First-principles data

According to r2SCAN on r2SCAN+rVV10 geometries, a slab model of the orthorhombic Pca21 ZrO2 (001) surface (free-standing, 6 cation layers) (polar axis along c, uptake of 3 H2O per face per 27 Å² cell, face polarity as cut) (remark: not checked against measurements) has a ΔE_bulk of the parent phase relative to the m-phase (P21/c) of 50.0 meV per cation.
According to LDA on r2SCAN+rVV10 geometries, a slab model of the tetragonal HfO2 (112) surface (P42/nmc, free-standing, 16 cation layers) (pristine surface, fixed symmetry, indexed using lattice parameters 3.6, 3.6 and 5.2 Å) (remark: not checked against measurements) has a ΔE_bulk of the parent phase relative to the m-phase (P21/c) of 114.6 meV per cation.
According to one-shot HSE06 on r2SCAN+rVV10 orbitals and geometries, a slab model of the tetragonal Hf0.5Zr0.5O2 (101) surface (P42/nmc, free-standing, 2 cation layers) (4 O replaced (2 F for each) per 45 Å² surface cell per side, layer-by-layer Hf/Zr ordering, indices of the 3.6 × 3.6 × 5.2 Å bulk cell) (remark: not checked against measurements) has a ΔE_bulk of the parent phase relative to the m-phase (P21/c) of 125.9 meV per cation.